HSE06 run on CdTi2O5 (Cmcm, #63) finished: density = 4.097 g/cm³, mean distance to the nearest neighbour = 1.840 Å, lattice constant a = 3.704 Å, lattice constant b = 10.86 Å, lattice constant c = 11.61 Å, mean distance from Cd to its 4 nearest neighbours = 2.215 Å
PBEsol run on CdZnSn (P63mc, #186) finished: density = 7.432 g/cm³, mean distance to the nearest neighbour = 2.770 Å, lattice constant a = 4.436 Å, lattice constant c = 7.776 Å, mean distance from the Cd site to its 14 nearest neighbours = 3.343 Å
r²SCAN run on ordered Sr0.5Ca0.5IrFeSn2 (C222, #21) (remark: not the ground state) finished: density = 8.217 g/cm³, mean distance to the nearest neighbour = 2.765 Å, lattice constant a = 6.068 Å, lattice constant b = 11.90 Å, lattice constant c = 6.149 Å, mean distance from the Sn site to its first shell of neighbours = 2.651 Å
r²SCAN run on CaAg2La (Fm-3m, #225) finished: density = 6.230 g/cm³, mean distance to the nearest neighbour = 3.245 Å, lattice constant a = 7.494 Å, mean distance from the Ag site to its 8 nearest neighbours = 3.245 Å
PBEsol run on Ac4N2SeO2 (C2/m, #12) finished: density = 8.033 g/cm³, mean distance to the nearest neighbour = 2.538 Å, lattice constant a = 13.13 Å, lattice constant b = 3.936 Å, lattice constant c = 10.49 Å, β of the conventional cell = 127.0 °
r²SCAN run on ZnHg3Se4 (I-42m) finished: density = 7.381 g/cm³, mean distance to the nearest neighbour = 2.542 Å, lattice constant a = 6.052 Å, lattice constant c = 12.08 Å, mean distance from the Zn site to its 4 nearest neighbours = 2.462 Å
r²SCAN run on CoPd2Ni3As3 (Amm2) finished: density = 9.451 g/cm³, mean distance to the nearest neighbour = 2.363 Å, lattice constant a = 3.564 Å, lattice constant b = 10.49 Å, lattice constant c = 6.319 Å, mean distance from Co to its 11 nearest neighbours = 2.668 Å
r²SCAN run on Mg2ZnSn3O6 (Fmm2) finished: density = 4.739 g/cm³, mean distance to the nearest neighbour = 2.053 Å, lattice constant a = 5.379 Å, lattice constant b = 16.14 Å, lattice constant c = 9.142 Å, mean distance from Mg to its 4 nearest neighbours = 2.015 Å